DFT results

HSE06 (partly with r2SCAN force constants) + T-matrix predicts that the point defect Ta_C in 4H-carborundum (4H, Ta_C(k), q = +1, Ta atom relaxed off-site) (remark: not checked against measurements; the defect's scattering is probably a little low; a charged defect's resonance can depend on the cell's size; from a small supercell, whose images affect the defect strongly) has a lowest resonance frequency of phonon scattering from scattering phase shifts, sharp and broad resonances alike of 3.5 THz.